Crystal	Space group	System	Method	Result
BeGa2I4	No. 14	-	r²SCAN+rVV10	magnetic moment 0.0 μB/atom
ordered Al2Te1.5S1.5	No. 8	-	r²SCAN+rVV10	density 3.54 g/cm³; energy above competing phases 16 meV/atom; cohesive energy 4.04 eV/atom
YNi4Zn2	No. 136	H interstitial (H_i)	DFT-r2SCAN	binding energy of one added H atom 0.37 eV; volume that one added H atom takes up 1.9 Å³; change of the cell's net moment with one H atom added 0.00 μB
Si: silicon with 1 B and 1 F added, and 3 Si removed, in charge state −1, structure 3bc032	-	-	PBEsol	energy from the start -0.13 eV